First-principles data

crystal & space group & system & theory & mass density [g cm⁻³] & energy of cohesion [eV/atom] & total DOS at the Fermi energy [per eV per atom] \\
\hline
La-Cu compound LaCu & Pnma & spin polarization neglected & r²SCAN & 6.84 & 4.08 & 0.602 \\